Calculated properties

Compound	Space group	Method	Resistivity times mean free path, ρλ (along c) [10⁻¹⁶ Ω m²]
AlB2-type ZrB2	P6/mmm, hexagonal	r²SCAN	24.02